{"formula": "FeAu3F7", "sg": "No. 65", "xc": "TPSS", "net magnetization [μB/atom]": 0.4}
{"formula": "MnB4", "sg": "No. 58", "case": "under biaxial strain of +2% in the (100) plane", "xc": "PBEsol", "net magnetization [μB/atom]": 0.1}